First-principles data

We ran DD-r²SCANH with spin-orbit coupling on (CO2)(TeF6) in P-1 and found that its theoretical band gap is 9.22 eV.

We ran r²SCAN on AsBa2CuS3Sr2 in P6_3/mmc, hexagonal and found that its theoretical band gap is 0.39 eV.

Experimentally, SiSe2 (phase not stated) has a band gap of 2.4 eV. When SiSe2 in Ibam is calculated with HSE06+D3, the theoretical band gap is 2.45 eV.

We ran HSE on Li2Sn2Te3 (lithium tin telluride) in P-3m1, trigonal and found that its theoretical band gap is 1.05 eV.

We ran DD-r²SCANH with spin-orbit coupling on F4S3Zn5 in P2_12_12, orthorhombic and found that its theoretical band gap is 3.79 eV.

When Rb2CdSnTe4 (rubidium cadmium tin telluride) in I-42m, tetragonal is calculated with r²SCAN+rVV10, the theoretical band gap is 1.09 eV.

When RbBiTe2 (rubidium bismuth telluride) in R-3m, rhombohedral is calculated with HSE06 with spin-orbit coupling, the theoretical band gap is 0.78 eV.

We ran HSE on K3AgSe in Pnma and found that its theoretical band gap is 1.86 eV.

When BeSiAs2 in P21 is calculated with HSE, the theoretical band gap is 1.39 eV.

When MgZnSiO4 in Pnma is calculated with HSE, the theoretical band gap is 5.24 eV.

We ran HSE on BaClMgSb in R-3m, rhombohedral and found that its theoretical band gap is 1.98 eV.

We ran r²SCAN on NiCo4Te10 in Pnnm and found that its theoretical band gap is 0.00 eV.